Computed values

formula & system & theory & remark & result \\
\hline
a free-standing (100) film of 6 cation layers cut from polar orthorhombic (Pca21) ZrO2 & polar axis c, with 1 NH3 taken up on each face per 26 Å² cell & r2SCAN+rVV10 & not checked against measurements & layer-averaged cation Bader charge (cation layer 1 from the surface, mean of top and bottom) 2.62 e; layer-averaged cation Bader charge (cation layer 2 from the surface, mean of top and bottom) 2.68 e; layer-averaged cation Bader charge (cation layer 3 from the surface, mean of top and bottom) 2.68 e \\
isolated HfO2(101) slab of 8 cation layers cleaved from the bulk polar orthorhombic Pmn21 phase & indexed on a 3.4 × 5.1 × 3.8 Å cell, bare, faces named by its polarization as cut & r2SCAN+rVV10 & not checked against measurements; the film left that phase as it relaxed, and what it became depends on the search & ⟨q_Bader⟩ of cations in cation layer 1 (numbered from the surface that P points to) 2.58 e; ⟨q_Bader⟩ of cations in cation layer 2 (numbered from the surface that P points to) 2.64 e; ⟨q_Bader⟩ of cations in cation layer 3 (numbered from the surface that P points to) 2.65 e; ⟨q_Bader⟩ of cations in cation layer 4 (numbered from the surface that P points to) 2.65 e; ⟨q_Bader⟩ of cations in cation layer 5 (numbered from the surface that P points to) 2.66 e; ⟨q_Bader⟩ of cations in cation layer 6 (numbered from the surface that P points to) 2.66 e \\
polar o-phase (Pca21) Hf0.5Zr0.5O2 (010) film with 6 layers of metal ions and vacuum on both sides & polar axis c, Hf and Zr in alternate planes, with 2 NH3 taken up on each face per 27 Å² cell & r2SCAN+rVV10 & not checked against measurements & layer-averaged cation Bader charge (cation layer 1 from the surface, mean of top and bottom) 2.61 e; layer-averaged cation Bader charge (cation layer 2 from the surface, mean of top and bottom) 2.66 e; layer-averaged cation Bader charge (cation layer 3 from the surface, mean of top and bottom) 2.67 e \\